crystal & space group & system & functional & remark & isotropic component of the ¹⁷⁷Hf hyperfine tensor [MHz] & axial part (A∥ − A_iso)/2 of the ¹⁷⁷Hf hyperfine tensor [MHz] \\
\hline
monoclinic HfO₂ & P2₁/c, monoclinic & Oᵢ, charge +1, spin 1/2, about C1 symmetry, nucleus: Hf with 7 O at 2.04 to 2.29 Å, 3.58 Å from the atom with the most spin & r2SCAN on HSE06 geometries & the isotropic part lacks core polarization & -5.68 & -0.06 \\